Relaxed structures from a DFT study of an As vacancy near the interface of Al2O3 on In0.5Ga0.5As(110)

They can include metastable forms and reference structures, such as a clean host or a free molecule. Learned potentials proposed many of the starting structures, and made any amorphous part.

A periodic cell (Al60As53Ga30H4In24O90, charge -1), relaxed in HSE06:
261
Lattice="11.849 0 0 0 12.4576 0 0.4713 -0.3127 30.4117" pbc="T T T"
As 1.63 8.335 0.229
As 7.378 8.326 0.197
As 1.611 4.196 0.258
As 1.641 0.065 0.362
As 7.812 4.193 0.456
Ga 3.069 6.263 0.501
Ga 9.07 1.974 0.721
Ga 8.905 6.507 0.684
Ga 8.961 10.088 0.747
Ga 2.74 10.389 0.915
As 7.741 12.349 0.869
Ga 2.738 2.178 0.994
H 8.56 12.336 2.147
In 0.214 4.199 2.493
In 6.122 4.22 2.545
In 0.263 8.302 2.478
In 6.078 8.289 2.494
In 0.176 -0.021 2.555
As 4.462 6.239 2.551
As 10.433 6.27 2.591
As 10.487 2.101 2.707
As 4.439 2.197 2.748
As 4.441 10.349 2.683
As 10.436 10.33 2.683
In 5.87 0.051 2.792
Ga 3.149 6.191 4.622
As 1.731 8.262 4.642
As 7.645 8.303 4.611
As 1.709 -0.006 4.697
As 1.676 4.194 4.714
As 7.638 4.161 4.685
Ga 9.043 6.224 4.681
Ga 8.942 10.419 4.7
As 7.592 0.096 4.797
Ga 3.032 2.126 4.836
Ga 9.093 2.15 4.81
Ga 3.051 10.355 4.752
As 4.45 6.209 6.691
As 10.408 6.194 6.742
In 6.056 8.267 6.704
In 11.885 8.35 6.658
As 10.32 10.434 6.725
In 11.918 0.065 6.76
In 5.982 4.094 6.765
As 4.462 10.356 6.777
In 5.919 0.075 6.873
As 10.577 2.308 6.856
As 4.223 2.131 7.009
In 0.603 4.519 7.149
Ga 2.696 6.069 8.457
As 1.635 8.291 8.717
Ga 9.059 2 8.813
As 7.63 4.047 8.805
Ga 9.044 6.111 8.806
As 7.633 8.176 8.793
Ga 3.059 10.286 8.815
Ga 8.941 10.294 8.784
As 1.634 12.293 8.847
As 7.623 -0.05 8.851
Ga 2.658 2.059 9.147
In 0.524 3.621 10.486
As 4.23 5.995 10.586
In 5.94 4.006 10.815
As 10.558 5.822 10.76
In 5.913 8.044 10.775
In 11.906 8.076 10.789
As 10.288 10.157 10.845
As 10.367 1.912 10.914
As 4.451 10.216 10.854
In 11.881 12.227 10.912
In 5.998 12.326 10.906
As 4.377 1.912 10.95
Ga 9.022 5.93 12.787
Ga 3.068 6.027 12.758
As 7.572 8.002 12.847
As 1.716 8.123 12.827
Ga 8.816 10.185 12.819
Ga 8.941 1.88 12.949
As 1.726 3.949 12.869
As 7.534 3.949 12.921
Ga 3.113 10.196 12.927
As 1.728 12.253 12.952
As 7.513 12.293 13.03
Ga 3.102 1.896 13.063
In 11.816 8.116 14.756
As 10.23 10.158 14.805
As 10.447 1.906 14.947
As 4.335 6.038 14.896
As 10.33 5.984 14.894
In 11.851 12.195 14.9
In 12.004 3.976 14.956
In 6.03 8.04 14.998
As 4.52 10.184 15.007
In 5.976 3.982 15.054
As 4.455 1.874 15.178
In 6.185 -0.159 15.347
Ga 2.559 6.296 16.618
Ga 2.775 9.889 16.724
As 7.872 3.792 16.931
Ga 8.963 10.203 16.907
Ga 2.81 1.917 17.016
Ga 8.983 5.977 16.971
As 1.076 8.158 17.034
As 1.678 12.172 16.957
Ga 9.511 1.762 17.224
As 7.579 8.022 17.162
As 1.452 4.114 17.273
As 7.827 -0.097 17.432
H 7.101 3.863 18.232
O 3.553 6.63 18.223
H 3.49 9.439 18.192
O 10.373 9.958 18.288
O 10.709 2.755 18.429
O 9.945 5.508 18.814
O 3.406 1.448 18.911
Al 11.269 4.356 19.008
O 10.488 0.429 19.053
O 4.982 4.093 19.113
Al 11.033 11.31 19.198
Al 2.122 0.124 19.303
Al 3.864 7.987 19.336
Al 3.817 5.353 19.376
Al 7.073 8.461 19.615
O 5.271 9.083 19.578
Al 9.768 9.107 19.736
O 8.086 9.884 19.688
O 0.827 11.166 19.777
Al 11.153 1.787 19.938
O 8.795 7.666 19.854
Al 4.019 2.723 19.972
O 6.307 11.6 20.09
O 2.804 4.135 20.208
Al 9.011 6.03 20.226
O 3.263 11.256 20.207
O 1.11 1.36 20.257
O 2.307 8.369 20.298
O 5.942 2.335 20.428
Al 6.238 4.056 20.369
O 0.74 5.736 20.427
O 4.56 6.627 20.384
Al 4.923 10.62 20.38
O 7.357 5.404 20.5
Al 1.945 10.094 20.537
O 10.942 3.602 20.691
O 11.305 8.544 20.688
Al 6.337 0.711 20.776
O 10.102 10.738 20.765
Al 8.132 11.225 20.75
Al 0.827 7.414 20.887
O 8.067 0.556 21.122
O 6.75 7.97 21.397
Al 1.682 4.653 21.47
Al 5.9 6.39 21.539
O 10.684 1.216 21.689
O 3.552 2.175 21.661
Al 1.86 1.816 21.775
O 9.852 5.947 21.846
O 5.412 4.581 21.858
Al 11.224 9.963 21.969
O 5.243 0.433 22.077
O 5.015 10.204 22.139
Al 9.034 1.439 22.239
Al 10.248 4.219 22.209
O 1.239 9.971 22.156
O 7.787 10.514 22.392
O 1.146 3.233 22.494
O 8.775 3.171 22.608
Al 6.501 9.268 22.553
O 2.632 5.464 22.716
O 0.596 7.113 22.713
O 1.434 0.539 22.957
Al 4.829 1.998 22.983
Al 10.655 7.177 22.978
Al 11.487 0.448 23.055
O 5.174 6.65 23.12
O 10.456 8.907 23.187
Al 4.331 5.071 23.31
O 11.077 11.264 23.287
Al 4.784 11.634 23.256
O 8.97 0.467 23.719
O 11.155 4.415 23.701
Al 1.992 9.696 23.729
O 2.909 8.214 23.843
O 6.469 2.002 23.873
Al 1.98 6.654 23.904
Al 7.986 11.416 23.94
O 4.301 3.454 24.02
Al 7.621 3.331 24.107
O 3.229 10.934 24.143
O 4.107 0.771 24.159
O 6.177 8.744 24.183
O 6.29 11.73 24.189
Al 0.485 3.03 24.277
O 11.204 1.591 24.362
Al 4.549 7.679 24.391
Al 2.363 0.608 24.481
O 10.142 6.734 24.603
Al 10.747 10.071 24.593
O 6.945 4.781 24.651
O 2.084 2.285 24.942
O 3.628 6.056 24.897
O 0.722 9.721 24.918
O 8.897 10.316 24.95
Al 9.531 1.318 25.232
Al 11.254 5.37 25.244
Al 6.028 0.707 25.273
O 8.843 2.954 25.349
O 0.928 6.428 25.382
Al 3.719 2.834 25.558
O 12.107 3.875 25.837
Al 6.577 8.529 25.902
O 2.066 -0.148 26.036
O 7.742 0.52 25.962
Al 3.344 11.088 25.984
O 7.553 7.036 26.073
Al 9.303 7.065 26.143
O 4.843 8.203 26.111
O 5.03 1.844 26.328
Al 6.873 5.337 26.283
O 4.96 11.516 26.292
O 10.8 10.361 26.366
Al 3.802 5.653 26.631
O 3.011 4.027 26.722
O 10.232 5.687 26.749
O 2.545 9.761 26.821
Al 0.677 9.989 26.772
Al 9.013 10.139 26.775
O 10.117 1.463 26.879
O 7.164 9.853 26.904
O 5.392 5.474 27.063
Al 1.198 6.854 27.128
Al 9.008 3.083 27.155
Al 1.336 3.705 27.226
O 9.479 8.408 27.266
O 2.915 7.008 27.414
O 7.751 4.336 27.48
Al 3.76 8.607 27.498
O 12.173 8.314 27.578
Al 7.945 0.381 27.725
Al 5.787 10.773 27.669
Al 1.776 0.363 27.827
O 0.965 2.023 27.823
O 0.77 5.302 27.937
O 0.524 11.497 27.963
O 9.099 11.506 27.968
Al 4.977 1.244 28.077
O 3.418 0.563 28.232
O 6.307 -0.087 28.285
Al 11.104 1.896 28.258
O 8.074 2.025 28.279
O 10.425 3.549 28.31
Al 10.883 5.249 28.343
O 4.775 9.614 28.445
Al 10.683 8.294 28.617
Al 10.745 11.524 28.789
Al 6.98 3.348 28.859
O 5.457 2.605 29.005
O 10.53 6.645 29.338
O 10.717 0.741 29.504
O 10.594 9.854 29.483
H 4.554 5.938 29.707

A periodic cell (Al120As107Ga60H8In48O180, charge +3), relaxed in HSE06:
523
Lattice="11.849 12.4576 0 -11.849 12.4576 0 0.4713 -0.3127 30.4117" pbc="T T T"
As 1.668 16.59 0.142
As 1.685 4.134 0.166
As 1.655 8.224 0.181
As -4.482 8.251 0.173
As 7.36 8.255 0.175
As 1.644 20.673 0.184
As -10.189 12.433 0.298
As 1.65 12.441 0.302
As -4.032 16.588 0.424
As 7.828 16.586 0.417
Ga 3.123 6.197 0.497
Ga 3.12 18.639 0.481
Ga -2.941 6.441 0.634
Ga -2.762 14.356 0.623
Ga 9.089 14.357 0.612
Ga -2.944 18.906 0.644
Ga -2.899 10.018 0.707
Ga 8.953 10.017 0.707
Ga -9.099 10.283 0.8
Ga 2.751 10.302 0.802
As -4.083 12.273 0.828
As 7.776 12.274 0.83
Ga 2.786 14.559 0.849
Ga -9.063 14.545 0.866
H -3.252 12.291 2.098
H 8.601 12.289 2.104
In 0.236 4.127 2.336
In 0.248 16.585 2.345
In -5.774 8.202 2.448
In 0.281 8.227 2.401
In 0.295 20.663 2.425
As -1.387 6.199 2.545
In 6.084 8.221 2.459
In -11.666 12.345 2.455
In 0.192 12.364 2.477
In -5.704 16.617 2.491
In 6.142 16.618 2.478
As -1.393 18.648 2.545
As -1.335 2.023 2.611
As 4.475 6.166 2.591
As -1.379 10.248 2.622
As -7.415 10.25 2.592
As 4.435 10.261 2.593
As -1.339 14.49 2.612
As -7.358 14.568 2.635
As 4.488 14.576 2.615
As 4.466 18.615 2.579
As -1.374 22.688 2.622
In -5.981 12.383 2.677
In 5.864 12.4 2.665
As 1.777 4.112 4.576
Ga -2.82 6.202 4.588
Ga 3.143 6.216 4.637
As 7.672 8.239 4.565
As -4.206 8.252 4.573
As 1.761 8.252 4.583
Ga -2.82 10.308 4.637
Ga 9.034 10.312 4.636
As -10.098 12.357 4.589
As -4.216 12.397 4.644
As 1.748 12.407 4.609
Ga 8.997 14.448 4.596
Ga -2.81 14.472 4.633
As -4.165 16.557 4.612
As 1.713 16.57 4.568
As 7.689 16.558 4.609
Ga -2.778 18.635 4.622
Ga 3.153 18.594 4.649
As 1.76 20.658 4.606
Ga -8.738 10.265 4.672
Ga 3.109 10.338 4.671
As 7.614 12.382 4.651
Ga -8.768 14.439 4.674
Ga 3.093 14.513 4.678
In -0.186 4.091 6.225
In 0.154 8.285 6.616
In -11.68 12.36 6.644
As -1.488 1.938 6.72
As -1.485 6.241 6.723
As 4.52 6.16 6.697
In -5.763 8.214 6.681
In 6.128 8.278 6.668
As -7.349 10.304 6.712
As -1.452 10.343 6.699
As 4.501 10.331 6.711
In 0.159 12.414 6.679
As -7.356 14.487 6.736
As -1.45 14.471 6.707
As 4.469 14.486 6.746
In -5.7 16.547 6.736
In 0.149 16.547 6.663
In 6.078 16.547 6.685
As -1.446 18.621 6.708
As 4.485 18.611 6.724
In 0.147 20.687 6.656
As -1.45 22.771 6.701
In -5.737 12.366 6.757
In 6.076 12.425 6.764
Ga -2.862 6.147 8.805
Ga 3.427 6.712 8.767
As -4.177 8.242 8.774
As 7.685 8.247 8.774
As 1.687 8.374 8.754
Ga -8.719 10.205 8.761
Ga -2.802 10.315 8.773
Ga 9.047 10.333 8.774
Ga 3.13 10.426 8.76
As -10.152 12.268 8.784
As -4.169 12.397 8.838
As 1.722 12.446 8.78
As 7.666 12.402 8.836
Ga -8.423 13.942 8.84
Ga -2.772 14.452 8.806
Ga 3.1 14.508 8.821
Ga 8.991 14.488 8.806
As -4.125 16.543 8.799
As 1.708 16.549 8.776
As 7.638 16.543 8.802
Ga -2.776 18.642 8.801
Ga 3.099 18.595 8.771
As 1.713 20.653 8.756
As 4.498 6.152 10.842
As -7.344 10.306 10.797
As -1.464 10.341 10.84
As 4.506 10.332 10.796
In -5.721 16.538 10.849
As 4.475 18.614 10.818
As -1.466 22.768 10.842
In 0.165 -0.103 10.925
As -1.498 1.937 10.89
As -1.478 6.235 10.88
In -5.774 8.212 10.857
In 0.164 8.296 10.904
In 6.108 8.267 10.865
In -5.754 12.377 10.927
In 0.157 12.413 10.884
In 6.059 12.436 10.917
As -7.371 14.483 10.942
As -1.452 14.479 10.899
As 4.448 14.481 10.909
In 0.159 16.539 10.895
In 6.054 16.539 10.906
As -1.441 18.618 10.89
In 0.154 20.696 10.866
In -0.168 4.076 11.338
Ga 3.116 6.231 12.898
As 1.772 8.291 12.935
Ga -8.659 10.28 12.876
Ga -2.911 10.341 12.859
Ga 8.935 10.345 12.859
Ga 3.191 10.354 12.875
As 1.767 12.378 12.946
Ga 3.131 18.612 12.883
As 1.772 20.696 12.91
As 1.83 4.087 12.954
Ga -2.87 6.18 12.998
As -4.236 8.235 12.964
As 7.633 8.221 12.97
As -10.083 12.325 12.972
As -4.239 12.436 13.032
As 7.585 12.422 13.028
Ga -2.842 14.478 12.973
Ga 3.129 14.463 13.032
Ga 8.964 14.459 13.02
As 1.772 16.544 12.96
As -4.23 16.557 12.992
As 7.62 16.558 13.004
Ga -2.83 18.616 12.957
Ga -8.734 14.388 13.061
As -1.572 10.296 14.868
As -7.25 10.381 14.882
As 4.599 10.391 14.883
In 0.015 12.347 14.894
In 11.85 12.324 14.921
In 0.101 20.761 14.934
As -1.573 22.73 14.867
As -1.38 2.037 14.989
As -1.407 6.165 15.003
As 4.403 6.16 14.981
In 0.086 8.324 14.96
As -1.388 14.501 14.984
In 0.199 16.551 15.049
As -1.414 18.617 14.997
As 4.399 18.613 14.989
In 0.198 4.093 15.067
In -5.835 8.203 15.068
In 6.02 8.218 15.059
In -5.818 16.542 15.108
In 6.024 16.541 15.13
As -7.373 14.461 15.158
As 4.469 14.464 15.161
In -5.608 12.442 15.32
In 6.232 12.458 15.331
Ga 2.624 6.449 16.698
Ga -8.824 10.283 16.735
Ga 3.026 10.304 16.737
Ga 2.618 18.898 16.702
Ga -2.926 10.266 16.941
Ga 8.923 10.263 16.939
As -10.196 12.364 16.916
As 1.642 12.371 16.917
Ga -2.833 6.026 17.034
Ga -9.035 14.494 17.033
Ga 2.813 14.5 17.036
As -3.935 16.301 16.966
As 7.925 16.294 16.977
Ga -2.834 18.487 17.021
As 1.387 8.479 17.14
As 1.376 20.931 17.133
As -4.267 8.074 17.181
As 7.576 8.075 17.18
As 1.506 4.257 17.321
Ga -2.256 14.221 17.315
Ga 9.606 14.221 17.336
As 1.491 16.711 17.325
As -4.039 12.442 17.442
As 7.82 12.442 17.44
H -7.868 10.385 17.992
H 3.985 10.394 17.992
H 7.11 16.449 18.242
H -4.766 16.456 18.22
O 3.588 6.633 18.336
O -1.525 9.986 18.295
O 3.581 19.093 18.339
O -1.525 22.448 18.295
O -1.034 2.827 18.461
O -1.057 15.273 18.456
O -1.889 5.546 18.86
O -8.457 13.917 18.896
O 3.39 13.914 18.901
O -1.893 17.999 18.851
O -1.378 12.938 19.022
O 10.48 12.949 19.014
Al -0.524 4.443 19.117
O -6.866 16.52 19.149
O 4.977 16.52 19.149
Al -0.531 16.887 19.098
Al -0.877 11.339 19.218
Al 10.97 11.344 19.219
Al -9.753 12.594 19.294
Al 2.094 12.594 19.294
Al 3.804 5.288 19.422
Al 3.794 17.744 19.421
Al 3.856 7.849 19.582
Al -4.821 8.444 19.632
Al 7.031 8.444 19.631
O -6.692 9.026 19.586
O 5.158 9.026 19.585
Al 3.853 20.307 19.584
Al -2.121 9.102 19.733
O -3.81 9.873 19.691
O 8.04 9.872 19.693
O 0.785 11.176 19.725
Al -2.119 21.562 19.732
O 0.784 23.641 19.724
O -3.1 7.66 19.874
O -3.097 20.117 19.868
Al -0.682 1.823 19.968
Al -0.69 14.274 19.964
Al -7.832 15.142 19.999
Al 4.012 15.142 20.002
O -5.593 11.564 20.077
O 6.256 11.566 20.074
O 2.77 4.09 20.227
O -8.66 11.271 20.242
O 3.189 11.268 20.242
O 2.768 16.545 20.235
O 1.102 1.36 20.273
Al -2.866 6.028 20.261
O 2.28 8.359 20.338
Al -7.003 10.61 20.344
Al 4.847 10.611 20.342
O 1.096 13.815 20.273
Al -2.861 18.485 20.256
O 2.28 20.823 20.34
O 0.693 5.692 20.404
O -5.922 14.752 20.425
O 5.924 14.753 20.426
Al -5.614 16.468 20.415
Al 6.228 16.47 20.414
O 0.698 18.159 20.414
O -4.513 5.38 20.539
O 4.52 6.508 20.529
Al 1.872 10.101 20.533
O -4.509 17.837 20.538
O 4.514 18.963 20.531
Al 1.871 22.562 20.533
O -0.924 3.601 20.744
O -0.578 8.534 20.669
O -0.924 16.059 20.736
O -0.577 20.997 20.67
O -1.787 10.736 20.767
O 10.063 10.743 20.767
Al -3.771 11.192 20.779
Al 8.076 11.193 20.777
Al -5.547 13.128 20.776
Al 6.301 13.13 20.774
Al 0.772 7.388 20.896
Al 0.774 19.85 20.901
O -3.816 12.975 21.116
O 8.033 12.977 21.113
O -5.162 7.945 21.4
O 6.691 7.945 21.398
Al 1.652 4.614 21.494
Al 1.649 17.074 21.496
Al 5.931 6.321 21.614
Al 5.925 18.778 21.616
O -1.194 13.643 21.684
O 10.656 13.641 21.681
O -8.312 14.603 21.676
O 3.534 14.6 21.679
Al 1.849 1.785 21.802
Al 1.843 14.244 21.8
O -2.035 5.928 21.872
O -6.415 16.962 21.923
O 5.431 16.962 21.924
O -2.032 18.386 21.87
Al -0.679 9.943 21.98
Al -0.681 22.402 21.981
O 1.177 9.955 22.15
O -6.886 10.182 22.113
O 4.965 10.181 22.11
O -6.629 12.864 22.084
O 5.22 12.863 22.084
Al -1.656 4.195 22.247
Al -2.848 13.86 22.236
Al 9.002 13.859 22.233
Al -1.65 16.653 22.244
O 1.176 22.418 22.151
O -4.107 10.479 22.406
O 7.743 10.481 22.405
O 1.13 3.202 22.519
O 1.125 15.66 22.521
Al -5.41 9.251 22.558
Al 6.442 9.252 22.556
O -3.116 15.593 22.611
O 8.731 15.59 22.611
O 2.613 5.44 22.714
O 0.558 7.068 22.702
O 2.609 17.897 22.721
O 0.558 19.535 22.709
Al -1.229 7.147 23.002
O -10.447 12.96 22.964
O 1.4 12.961 22.965
Al -7.043 14.425 23.001
Al 4.803 14.424 23.002
Al -1.229 19.606 23.004
Al -0.395 12.876 23.058
Al 11.455 12.874 23.056
O 5.183 6.59 23.178
O -1.433 8.875 23.187
Al -7.106 11.601 23.246
Al 4.742 11.6 23.244
O 5.18 19.048 23.181
O -1.436 21.334 23.188
Al 4.309 5.027 23.341
O -0.821 11.237 23.298
O 11.028 11.238 23.299
Al 4.305 17.485 23.343
O -0.727 4.383 23.718
Al 1.948 9.662 23.716
O -2.921 12.889 23.715
O 8.928 12.889 23.712
O -0.728 16.841 23.72
Al 1.947 22.121 23.717
O 2.873 8.179 23.829
O 2.873 20.639 23.833
Al 1.952 6.616 23.912
O -5.415 14.418 23.891
O 6.432 14.417 23.891
Al 1.95 19.076 23.916
Al -3.909 11.384 23.961
Al 7.939 11.385 23.961
O -7.589 15.87 24.044
O 4.26 15.871 24.047
O -8.663 10.898 24.134
O 3.19 10.893 24.133
Al -4.267 15.75 24.115
Al 7.58 15.747 24.114
O -5.731 8.728 24.187
O 6.119 8.728 24.184
O -5.609 11.683 24.196
O 6.238 11.681 24.195
O -7.774 13.192 24.167
O 4.074 13.189 24.166
Al 0.453 2.991 24.293
Al 0.453 15.45 24.297
O -0.683 1.558 24.359
Al 4.51 7.648 24.402
O -0.683 14.016 24.364
Al 4.508 20.105 24.406
Al -9.517 13.02 24.488
Al 2.331 13.024 24.488
O -1.737 6.704 24.619
Al -1.143 10.038 24.602
O -1.738 19.162 24.621
Al -1.144 22.496 24.603
O -4.937 17.199 24.663
O 6.918 17.2 24.659
O 3.581 6.024 24.907
O 0.683 9.685 24.913
O 3.579 18.484 24.911
O 0.682 22.145 24.915
O 2.046 2.236 24.964
O -2.991 10.275 24.96
O 8.857 10.276 24.96
O 2.047 14.695 24.965
Al -2.354 13.736 25.224
Al 9.495 13.734 25.221
Al -0.628 5.334 25.256
Al -5.859 13.125 25.271
Al 5.985 13.122 25.271
Al -0.628 17.791 25.259
O 0.894 6.391 25.386
O -3.044 15.369 25.353
O 8.806 15.366 25.35
O 0.891 18.852 25.389
Al -8.165 15.24 25.576
Al 3.682 15.244 25.579
O 0.223 3.836 25.849
Al -5.311 8.496 25.901
Al 6.538 8.496 25.899
O 0.225 16.295 25.855
Al -8.54 11.024 25.971
Al 3.309 11.025 25.968
O -9.806 12.258 26.041
O 2.042 12.257 26.039
O -4.145 12.918 25.955
O 7.703 12.917 25.953
O -4.338 7.001 26.072
Al -2.59 7.022 26.148
O -7.043 8.168 26.126
O 4.806 8.167 26.122
O -4.34 19.459 26.072
Al -2.592 19.48 26.149
O -6.937 11.461 26.313
O 4.912 11.462 26.312
O -6.845 14.256 26.343
O 5.001 14.256 26.342
Al -5.015 17.759 26.291
Al 6.836 17.758 26.287
O -1.087 10.31 26.381
O -1.087 22.77 26.383
Al 3.77 5.611 26.636
Al 3.769 18.069 26.64
O 2.984 3.985 26.733
O 2.982 16.444 26.737
O -1.662 5.643 26.753
O 2.509 9.709 26.82
Al 0.646 9.943 26.766
Al -2.88 10.09 26.782
Al 8.968 10.091 26.782
O -1.667 18.099 26.755
O 2.508 22.167 26.823
Al 0.645 22.401 26.767
O -4.726 9.807 26.921
O 7.122 9.807 26.92
O -1.777 13.864 26.875
O 10.077 13.862 26.871
O 5.357 5.433 27.081
Al 1.172 6.809 27.132
Al 8.967 15.495 27.15
O 5.358 17.886 27.075
Al 1.172 19.269 27.134
Al 1.312 3.663 27.227
Al -2.884 15.496 27.154
Al 1.311 16.123 27.24
O -2.412 8.36 27.277
O -2.413 20.819 27.276
O 2.887 6.959 27.432
O 2.886 19.418 27.434
Al 3.724 8.563 27.507
O -4.14 16.749 27.487
O 7.713 16.749 27.483
Al 3.724 21.021 27.511
O 0.295 8.267 27.581
O 0.294 20.728 27.581
Al -6.107 10.722 27.686
Al 5.741 10.723 27.685
Al -3.944 12.787 27.716
Al 7.902 12.786 27.714
O 0.937 1.98 27.819
Al -10.098 12.781 27.806
Al 1.749 12.78 27.806
O 0.933 14.434 27.817
O 0.738 5.257 27.942
O 0.732 17.722 27.944
O -2.789 11.458 27.975
O 0.493 11.46 27.957
O 9.058 11.46 27.975
O 0.493 23.92 27.958
Al -6.899 13.653 28.082
Al 4.948 13.654 28.081
Al -0.772 1.851 28.223
Al -0.774 14.309 28.228
O -1.459 3.497 28.306
Al -0.998 5.197 28.331
O -5.577 12.321 28.297
O 6.27 12.321 28.297
O -8.471 13.01 28.256
O 3.376 13.011 28.256
O -3.82 14.433 28.274
O 8.033 14.431 28.271
O -1.463 15.956 28.311
Al -1.003 17.657 28.334
O -7.125 9.574 28.484
O 4.724 9.572 28.481
Al -1.194 8.243 28.602
Al -1.195 20.701 28.602
Al -1.136 11.474 28.76
Al 10.711 11.474 28.758
Al -4.915 15.757 28.85
Al 6.938 15.757 28.845
O -6.43 15.002 29.043
O 5.424 15.003 29.039
O -1.34 6.591 29.341
O -1.348 19.051 29.341
O -1.274 9.804 29.475
O -1.161 13.162 29.492
O 10.692 13.164 29.49
O -1.275 22.262 29.474
H 4.689 5.876 29.781
H 4.678 18.341 29.757
